First-principles data

## GaP (P4$_2$/mnm), temperature: 300, bands: hse06, carriers: holes, doping: 19
strained cells' levels (r2SCAN, without spin-orbit coupling) results
valence-band deformation potential: 2.2 eV